Simulation summary

Crystal & Case & Functional & Remark & Lowest segregation energy, referenced to a substitutional site in bulk Ir (negative values favour segregation) [eV] \\
\hline
fcc Ir symmetric tilt Σ5 (310)/[001] GB with Ag solute & 0.94 nm² per solute atom & RPBE & the same calculation in r2SCAN missed its lab check & -1.01 \\